Calculations on Pd2Se in No. 194 with HSE06 yield a volume of 17.2 Å³/atom.

Calculations on CdAg2SiSe3Te in No. 8 (at 0.5 GPa) with HSE06 yield a volume of 27.0 Å³/atom.